DFT results

Q: What does HSE give for Mg3GeSe4 (I-42m)?
A: The calculated bandgap energy is 1.80 eV.

Task: estimate the SOGGA result for MgPd₂Ga (No. 123).
Answer: bulk modulus 142 GPa

Q: What does r²SCAN give for TaZrVN3 (P3)?
A: The crystal density is 9.060 g/cc, the ⟨dNN⟩ is 2.073 Å, the unit cell dimension a is 5.175 Å, the c-axis lattice parameter is 5.771 Å and the mean radius of the first coordination shell around the zirconium site is 2.182 Å.

Q: What does optPBE-vdW give for SrMgAu2Si2 (P-3m1)?
A: The E_form is -0.48 eV atom⁻¹.

Q: What does r²SCAN give for In₅AlP₆ (No. 146)?
A: The me* is 0.11 m_e.

Q: What does r²SCAN+SOC give for In₃Al₂PSb₄ (No. 160) ((0001) biaxial strain, ε = +1%)?
A: The atomic volume is 31.3 Å³/atom.

Task: estimate the HSE result for lithium indium sulfide (LiInS₂) (No. 160).
Answer: calculated minimum direct band gap 1.787 eV
Experiment gives LiInS2 (Pna21) a band gap of 3.57 eV (298 K).

Task: estimate the SCAN result for AuPbBi (F-43m).
Answer: calculated bandgap energy 0.00 eV